First-principles data

* Hf2Ti5N7 in Immm, -1.2% biaxial strain in the (001) plane: GGA-PBEsol N(E) within ~0.4 eV of EF 0.378 states/eV per atom, strain energy per atom 5.563 meV per atom, average in-plane stress (tensile positive) -7.308 GPa
* VInSe4 in P2_1/c, spin polarisation off: GGA-PBEsol N(E) within ~0.4 eV of EF 0.689 states/eV per atom, ΔE with respect to the FM-initialized state 108.5 meV per V atom
* ReMoW2S8 in Pmm2, constrained to the W2MoReSe8 lattice: LAK N(E) within ~0.4 eV of EF 0.217 states/eV per atom
* VTiHf2O8 in P2, under uniaxial strain of +1.2% in the [010] direction: GGA-PBEsol (remark: doubtful) N(E) within ~0.4 eV of EF 0.276 states/eV per atom, spin polarisation in the vicinity of the Fermi level 97.18 %
* NiLiI4, sheet: GGA-PBE N(E) within ~0.4 eV of EF 0.796 states/eV per atom
* AuAgSb in P4/nmm, constrained to the MnAuSb lattice: WC N(E) within ~0.4 eV of EF 0.340 states/eV per atom
* SnIn3Au2 in R3m: revPBE N(E) within ~0.4 eV of EF 0.345 states/eV per atom
* Co9NbTaTi in P4mm, (001) biaxial strain, ε = -2%: GGA-PBE N(E) within ~0.4 eV of EF 1.165 states/eV per atom, strain energy per atom 11.65 meV per atom, average in-plane stress (tensile positive) -7.832 GPa
* Ru4Pt2NiAl7 in P4mm: GGA-PBEsol N(E) within ~0.4 eV of EF 0.447 states/eV per atom
* Co12NbTi3 in Cmmm: vdW-DF-C09 N(E) within ~0.4 eV of EF 1.259 states/eV per atom
* HfZr4Se10 in Immm: r²SCAN N(E) within ~0.4 eV of EF 0.476 states/eV per atom
* Pt6NiGe in P4/mmm: GGA-PBE N(E) within ~0.4 eV of EF 1.157 states/eV per atom
* MnRhS4 in P2_1/c: WC (remark: doubtful) N(E) within ~0.4 eV of EF 0.167 states/eV per atom
* CuLaBaBO5 in P4bm, shear strain of +4.5% between the [001] and [100] directions: optB88-vdW N(E) within ~0.4 eV of EF 0.105 states/eV per atom
* TiCuAl4 in Cmme: DFT-LDA N(E) within ~0.4 eV of EF 0.592 states/eV per atom
* Pt4SSe5Te2 in P3m1: GGA-PBE N(E) within ~0.4 eV of EF 0.291 states/eV per atom
* NiCo2Si6 in C2/c: r²SCAN N(E) within ~0.4 eV of EF 0.217 states/eV per atom
* TaNSe in P21/c: GGA-PBEsol N(E) within ~0.4 eV of EF 0.143 states/eV per atom
* Zr5Hf2CN6 in Cm, (001) biaxial strain, ε = +2.4%: r²SCAN N(E) within ~0.4 eV of EF 0.290 states/eV per atom
* Au3Li2Cl6 in C2/m, at 3 GPa: revTPSS (remark: doubtful) N(E) within ~0.4 eV of EF 0.338 states/eV per atom
* Mo2W2NbSi10 in Fmmm, (100) biaxial strain, ε = +0.8%: GGA-PBEsol N(E) within ~0.4 eV of EF 0.219 states/eV per atom, strain energy per atom 2.874 meV per atom, average in-plane stress (tensile positive) 4.283 GPa
* Al8MoTi3 in Amm2, under uniaxial strain of -1.5% in the [100] direction: DFT-LDA N(E) within ~0.4 eV of EF 0.565 states/eV per atom
* NiFeO2 in C2/m, under uniaxial strain of -0.5% in the [010] direction: DFT-LDA (remark: doubtful: the average over energy may be far from the value at the Fermi level itself, and can even change the other way) N(E) within ~0.4 eV of EF 0.796 states/eV per atom
* Nb2ZrTi3N6 in P3m1, at 8 GPa: GGA-PBE N(E) within ~0.4 eV of EF 0.425 states/eV per atom
* Ru2SnPb3O9 in P4/mmm, (100) biaxial strain, ε = +2%: WC N(E) within ~0.4 eV of EF 0.436 states/eV per atom, spin polarisation in the vicinity of the Fermi level -11.60 %, maximum site-projected spin moment 1.035 μ_B
* NaNiO2 in Cmcm, spins alternating (010) planes: DFT-LDA (remark: doubtful: the average over energy may be far from the value at the Fermi level itself, and can even change the other way) N(E) within ~0.4 eV of EF 0.428 states/eV per atom
* Fe6CuSn4 in R-3m: r²SCAN N(E) within ~0.4 eV of EF 0.458 states/eV per atom, spin polarisation in the vicinity of the Fermi level -23.73 %, maximum site-projected spin moment 2.534 μ_B
* LuFe2O4 in R-3m, spins alternating (10-10) planes: GGA-PBEsol N(E) within ~0.4 eV of EF 0.450 states/eV per atom, maximum site-projected spin moment 3.246 μ_B, relative energy vs. the run started from ferromagnetic order -148.0 meV per Fe atom
* Mo3WTe8 in Pm, (001) biaxial strain, ε = +3%: DFT-LDA N(E) within ~0.4 eV of EF 0.390 states/eV per atom
* Pd10HfCa in P6/mmm: DFT-LDA N(E) within ~0.4 eV of EF 0.755 states/eV per atom
* PbVCSn in P3m1, constrained to the PbSiCSn lattice: GGA-PBE N(E) within ~0.4 eV of EF 0.573 states/eV per atom
* hP12-WB2 in P63/mmc, -0.5% biaxial strain in the (10-10) plane: GGA-PBE N(E) within ~0.4 eV of EF 0.277 states/eV per atom, strain energy per atom 1.132 meV per atom, average in-plane stress (tensile positive) -3.790 GPa